formula; symmetry; method; result; measured
Ba2LaPaO6; Fm-3m, no. 225; r2SCAN; "ρ 6.64 g/cc; energy relative to competing phases 85 meV per atom; cohesive energy 6.63 eV per atom"; -
KCuTe; P6_3/mmc, no. 194; r2SCAN+rVV10; bulk modulus B_0 35 GPa; -
emplectite (BiCuS2); -; HSE06; computed band-gap energy 1.3 eV; band gap = 1.65 eV
Ni7O8; Fm-3m, no. 225; r2SCAN+U; energy of the lowest non-ferromagnetic order relative to the ferromagnetic state -106.6 meV per magnetic atom; -
Na2AuAs; Cmcm; PBE; "ρ 5.68 g/cc; energy relative to competing phases -86 meV per atom; cohesive energy 2.54 eV per atom"; -
CrB; Cmcm; PBE; magnetization M 0.0 μB/atom; -
RbAg4Br5; I-4; r2SCAN+rVV10; magnetization M 0.0 μB/atom; -
ScSn2NbO6; R3m, no. 160; r2SCAN; magnetization M 0.0 μB/atom; -
VW2Mo; Fm-3m; r2SCAN; "ρ 14.13 g/cc; energy relative to competing phases 11 meV per atom; cohesive energy 6.64 eV per atom; total density of states (TDOS) at E_F 0.42 per eV per atom"; -
Rb2Pd3Se4; Fddd; HSE06; computed minimum direct band gap 1.80 eV; -
Tl2AlF5; P4/mmm, no. 123; DD-r2SCANH with spin-orbit coupling; difference between the lowest direct and fundamental band gaps (E_dir − E_g) in DD-r2SCANH 0.14 eV; -
RbEuAs2O7; R3m, no. 160; PBEsol; Hubbard-I promotion energy of an f electron into empty conduction states 8.4 eV; -